Formula; System; Theory; Remark; Result
(101) surface of α-cristobalite SiO₂ with a single-silanol density of 4.9 nm⁻²; "C atom (bonded to 2 H, C and Al; one of 3 alike) of intact adsorbed AlEt3, adsorbed at an areal density of 0.61/nm²"; PBEsol ΔSCF on r2SCAN+rVV10 geometries; not checked against measurements; core-level C 1s binding-energy shift (relative to C bonded to 2 H, C and Al in gaseous AlEt3) -0.91 eV
clean (0001) surface of cobalt; "C atom (bonded to 2 F and C, and to Co of the surface; one of 2 alike) of intact adsorbed hexafluorobutadiene, adsorbed at an areal density of 1.19/nm²"; PBEsol ΔSCF on r2SCAN+rVV10 geometries; not checked against measurements; core-level C 1s binding-energy shift (relative to C bonded to 2 F and C in gaseous C4F6, after adding the adsorbate-free surface's work function) -3.06 eV
RuAl(110) (clean surface); "C atom (bonded to O and Mo; one of 3 alike) of intact adsorbed Mo(CO)6, adsorbed at an areal density of 1.00/nm²"; RPBE ΔSCF on r2SCAN+rVV10 geometries; "not checked against measurements; at best metastable, as a reacted form is lower"; core-level C 1s binding-energy shift (relative to C bonded to O and Mo in gaseous hexacarbonylmolybdenum, after adding the adsorbate-free surface's work function) -2.74 eV
amorphous Al₂O₃ surface at a coverage of 7.2 OH per nm²; "C atom (bonded to 3 H and N; one of 2 alike) of intact adsorbed SiMe3(NMe2), adsorbed at an areal density of 0.90/nm²"; HSE06 ΔSCF on r2SCAN+rVV10 geometries; "not checked against measurements; one small patch, and a learned potential made the glass; the surface is metastable, as it has a lower form"; core-level C 1s binding-energy shift (relative to C bonded to 3 H and N in gaseous SiMe3(NMe2)) 0.08 eV
NiAl(110) (clean surface); C atom (bonded to 3 F, and to Al of the surface) of intact adsorbed CF3, adsorbed at an areal density of 1.08/nm²; PBEsol ΔSCF on r2SCAN+rVV10 geometries; "not checked against measurements; at best metastable, as a reacted form is lower"; core-level C 1s binding-energy shift (relative to C bonded to 4 H in gaseous CH4, after adding the adsorbate-free surface's work function) 2.99 eV
pristine (001) facet of m-HfO₂; "C atom (in C2H6Al; bonded to 3 H and Al) of reacted AlMe3 (split into C2H6Al (on Hf and O) and CH3 (on Hf)), adsorbed at an areal density of 0.95/nm²"; PBEsol ΔSCF on r2SCAN+rVV10 geometries; "not checked against measurements; the surface is metastable, as it has a lower form; other products may be lower"; core-level C 1s binding-energy shift (relative to C bonded to 3 H and Al in gaseous AlMe3) -0.49 eV
clean (0001) surface of ruthenium; C atom (bonded to 2 O and C) of intact adsorbed tBuCOOH, adsorbed at an areal density of 0.99/nm²; PBEsol ΔSCF on r2SCAN+rVV10 geometries; not checked against measurements; core-level C 1s binding-energy shift (relative to C bonded to 2 O and C in gaseous tBuCOOH, after adding the adsorbate-free surface's work function) -2.04 eV
Si(100)-(2×1):H,OH with one of each on every dimer and all OH along the same edge of the row; "C atom (bonded to 3 H and C; one of 3 alike) of intact adsorbed AlEt3, adsorbed at an areal density of 0.85/nm²"; r2SCAN ΔSCF on r2SCAN+rVV10 geometries; not checked against measurements; "core-level C 1s binding-energy shift (relative to C bonded to 3 H and C in gaseous AlEt3) -1.77 eV; initial-state part of the C 1s shift (relative to C bonded to 3 H and C in gaseous AlEt3) -0.50 eV; final-state (screening) part of the C 1s shift (relative to C bonded to 3 H and C in gaseous AlEt3) -1.27 eV"